HSE06+D3 gives BClBrI in P2₁/m (+1% biaxial strain in the (010) plane) a longest center-to-vertex distance in the Cl coordination polyhedron of 1.728 Å.
r2SCAN+D3(BJ) predicts that C₁₂H₁₆Cl₂AuN₄O₂ in P1̄ (+0.8% biaxial strain in the (001) plane) has a longest center-to-vertex distance in the Cl coordination polyhedron of 2.670 Å and a strain along the (001) plane normal of -0.459 %.